{"formula": "the aqueous cleavage of the Si-O bond of Si(OH)3-OSi(OH)F2 (a cluster model of SiO2) by acid hydrolysis with H3O⁺", "case": "3 further explicit waters, etchant at 1 mol/L, associative path", "xc": "LC-ωPBE-D3(BJ)/SMD//B3LYP-D4", "remark": "this method missed its lab check; probably too high, as the hydronium must stay beside the bond", "reactant-complex free energy at 25 °C, referenced to the free reactants [kJ/mol]": 26.6, "ΔG of the first intermediate (adduct) vs. separated reactants at 25 °C [kJ/mol]": 70.2, "G(INT2, adduct) − G(separated reactants) at 25 °C [kJ/mol]": 87.7, "relative Gibbs energy of the post-reaction complex (25 °C, separated reactants as zero) [kJ/mol]": 46.6}
{"formula": "the aqueous cleavage of the Si-O bond of Si(OH)3-OSi(OH)3 (a cluster model of SiO2) by OH⁻", "case": "6 further explicit waters, etchant at 1 mol/L, associative path", "xc": "ωB97M-V/SMD//B3LYP-D4", "remark": "this method missed its lab check", "reactant-complex free energy at 25 °C, referenced to the free reactants [kJ/mol]": -38.4, "free energy of the Si–O bond-forming transition state TS1 relative to the isolated reactants at 25 °C [kJ/mol]": 19.9, "ΔG of the first intermediate (adduct) vs. separated reactants at 25 °C [kJ/mol]": 19.5, "G(INT2, adduct) − G(separated reactants) at 25 °C [kJ/mol]": -7.1, "Gibbs free energy of TS3 (Si-O bond cleavage) relative to the separated reactants at 25 °C [kJ/mol]": 7.8, "relative Gibbs energy of the post-reaction complex (25 °C, separated reactants as zero) [kJ/mol]": -25.6}
{"formula": "wet-etch step in which aqueous HF2⁻ breaks the Ga-O bond of the Ga2O3 cluster model Ga(OH)F(H2O)-OGa(OH)2(H2O)", "case": "3 additional explicit water molecules, 1 M etchant, pathway in which the metal first binds the incoming group", "xc": "ωB97M-V/SMD//B3LYP-D4", "remark": "this method missed its lab check; includes the metal's uptake of water; the metal may hold too few waters; forms with a further bridge, which can be much lower, were left out", "reactant-complex free energy at 25 °C, referenced to the free reactants [kJ/mol]": -2.0, "free energy of the Ga–F bond-forming transition state TS1 relative to the isolated reactants at 25 °C [kJ/mol]": 16.5, "Gibbs free energy of the first intermediate (bond intact, new non-water ligand on the metal) relative to the separated reactants at 25 °C [kJ/mol]": -39.0, "G(TS2) − ΣG(isolated reactants) for the Ga–F bond-forming step at 25 °C [kJ/mol]": -14.5, "Gibbs free energy of the second intermediate (bond intact, new non-water ligand on the metal) relative to the separated reactants at 25 °C [kJ/mol]": -57.9, "Gibbs free energy of TS3 (Ga-O bond cleavage) relative to the separated reactants at 25 °C [kJ/mol]": -20.1}
{"formula": "Si–N bond cleavage in the silicon oxynitride cluster model Si(OSiH3)2(NH2)-NHSiH3 by HF together with H3O⁺ in aqueous solution", "case": "3 additional explicit water molecules, 1 M preassociated etchant, associative pathway", "xc": "ωB97M-V/C-PCM//B3LYP-D4", "remark": "this method missed its lab check", "reactant-complex free energy at 25 °C, referenced to the free reactants [kJ/mol]": -23.0, "relative Gibbs free energy of TS1 (Si-F bond forming and 2 H transfers, 25 °C, separated reactants set to zero) [kJ/mol]": -2.1, "ΔG of the first intermediate (adduct) vs. separated reactants at 25 °C [kJ/mol]": -46.5, "Gibbs free energy of the second transition state (H transfer) relative to the separated reactants at 25 °C [kJ/mol]": -29.9, "G(INT2, adduct) − G(separated reactants) at 25 °C [kJ/mol]": -66.7, "free energy of the Si–O bond-forming transition state TS3 relative to the isolated reactants at 25 °C [kJ/mol]": -49.0}
{"formula": "H3PO4-promoted hydrolytic cleavage of the Si–O bond of Si(NHSiH3)2(OH)-OSiH3 (a cluster representing silicon oxynitride) in water", "case": "3 additional explicit water molecules, 1 M etchant, associative mechanism", "xc": "PBE0-D3(BJ)/SMD//B3LYP-D4", "remark": "this method missed its lab check", "reactant-complex free energy at 25 °C, referenced to the free reactants [kJ/mol]": 30.3, "free energy of the Si–O bond-forming transition state TS1 relative to the isolated reactants at 25 °C [kJ/mol]": 67.0, "ΔG of the first intermediate (adduct) vs. separated reactants at 25 °C [kJ/mol]": 33.4, "G(INT2, adduct) − G(separated reactants) at 25 °C [kJ/mol]": 33.2, "ΔG(INT3, adduct) vs. separated reactants at 25 °C [kJ/mol]": 51.5, "Gibbs free energy change at 25 °C on going from the separated reactants to transition state 4 (breaking of the Si-O bond) [kJ/mol]": 63.3}
{"formula": "the aqueous cleavage of the Si-Si bond of SiH2(OH)-SiH(SiH3)2 (a cluster model of silicon) by HF2⁻", "case": "3 further explicit waters, etchant at 1 mol/L, associative path", "xc": "PBE0-D3(BJ)/SMD//B3LYP-D4", "remark": "this method missed its lab check", "reactant-complex free energy at 25 °C, referenced to the free reactants [kJ/mol]": 17.1, "free energy of the Si–F bond-forming transition state TS1 relative to the isolated reactants at 25 °C [kJ/mol]": 56.4, "ΔG of the first intermediate (adduct) vs. separated reactants at 25 °C [kJ/mol]": 33.3, "free energy of the second transition state (Si–Si bond breaking) with respect to the isolated reactants at 25 °C [kJ/mol]": 45.9, "Gibbs free energy of the second intermediate (bond cleaved, new group on the central atom) relative to the separated reactants at 25 °C [kJ/mol]": 37.7, "Gibbs free energy change at 25 °C from the isolated reactants to the third transition state (transfer of hydrogen) [kJ/mol]": 38.2}
{"formula": "the aqueous cleavage of the Si-Ge bond of Si(GeH3)(OH)2-GeH3 (a cluster model of SiGe) by H3PO4", "case": "3 further explicit waters, etchant at 1 mol/L, associative path", "xc": "PBE0-D3(BJ)/SMD//B3LYP-D4", "remark": "this method missed its lab check", "reactant-complex free energy at 25 °C, referenced to the free reactants [kJ/mol]": 9.9, "free energy of the Si–O bond-forming transition state TS1 relative to the isolated reactants at 25 °C [kJ/mol]": 65.8, "ΔG of the first intermediate (adduct) vs. separated reactants at 25 °C [kJ/mol]": 57.2, "free energy of the second transition state (Si–Ge bond breaking) relative to the isolated reactants at 25 °C [kJ/mol]": 74.7, "Gibbs free energy of the second intermediate (bond cleaved, new group on the central atom) relative to the separated reactants at 25 °C [kJ/mol]": 54.9, "relative Gibbs energy of the post-reaction complex (25 °C, separated reactants as zero) [kJ/mol]": -69.4}
{"formula": "the aqueous cleavage of the W-O bond of WO2(OH)-OWO2OH (a cluster model of WO3) by acetic acid", "case": "3 further explicit waters, etchant at 1 mol/L, a path on which the metal first binds the new group", "xc": "ωB97M-V/C-PCM//B3LYP-D4", "remark": "this method missed its lab check; includes the metal's uptake of water; the metal may hold too few waters; forms with a further bridge, which can be much lower, were left out", "reactant-complex free energy at 25 °C, referenced to the free reactants [kJ/mol]": -57.4, "free energy of the W–O bond-forming transition state TS1 relative to the isolated reactants at 25 °C [kJ/mol]": -1.4, "Gibbs free energy of the first intermediate (bond intact, new non-water ligand on the metal) relative to the separated reactants at 25 °C [kJ/mol]": -50.4, "Gibbs free energy of the second transition state (H transfer) relative to the separated reactants at 25 °C [kJ/mol]": -35.3, "Gibbs free energy of the second intermediate (bond intact, new non-water ligand on the metal) relative to the separated reactants at 25 °C [kJ/mol]": -35.8, "relative Gibbs energy of the post-reaction complex (25 °C, separated reactants as zero) [kJ/mol]": -6.8}